First-principles data

r²SCAN predicts that Pb3Nb4O13 (space group R3m) has a magnetization M of 0.00 Bohr magnetons per atom. r²SCAN+D4 predicts that AgHgBr3 (space group P2_1/m) has a magnetization M of 0.00 Bohr magnetons per atom. r²SCAN predicts that Fe3Al (space group Fm-3m) has a magnetization M of 1.85 Bohr magnetons per atom. As measured, Fe3Al (Fm-3m) has a saturation moment per atom of 1.3 μB. r²SCAN+U predicts that InGa7Ti8F48 (space group P-1) (remark: the magnetic order is undecided) has a magnetization M of 0.12 Bohr magnetons per atom. r²SCANh predicts that MnSc7V8O32 (space group P1) (remark: the magnetic order is undecided) has a magnetization M of 0.08 Bohr magnetons per atom. r²SCAN+rVV10 gives CdI2-type VI2 a magnetization M of 0.00 Bohr magnetons per atom. HSE06+D3 gives HgGeTe (space group P3m1) a magnetization M of 0.00 Bohr magnetons per atom. r²SCAN predicts that WNiP (space group P-62m) has a magnetization M of 0.00 Bohr magnetons per atom. r²SCAN gives Pt15GaB16 (space group Cm) a magnetization M of 0.00 Bohr magnetons per atom. r²SCAN+U gives Li2Mn2(PO4)3 (space group P21/c) (remark: the magnetic order is undecided) a magnetization M of 0.00 Bohr magnetons per atom. r²SCAN gives Ag2In2TeSe3 (space group C2) a magnetization M of 0.00 Bohr magnetons per atom. r²SCAN+rVV10 predicts that Ca3NF3 (space group Pm-3m) has a magnetization M of 0.00 Bohr magnetons per atom. r²SCAN gives Al12Si (space group Im-3) a magnetization M of 0.00 Bohr magnetons per atom. r²SCAN+rVV10 predicts that AgNb4S8 (space group R3m) (remark: the magnetic order is undecided) has a magnetization M of 0.14 Bohr magnetons per atom. r²SCAN+U+rVV10 gives double perovskite Sr2NiWO6 (space group I4/m) a magnetization M of 0.00 Bohr magnetons per atom. r²SCAN predicts that ZnAlON (space group Pmn2_1) has a magnetization M of 0.00 Bohr magnetons per atom.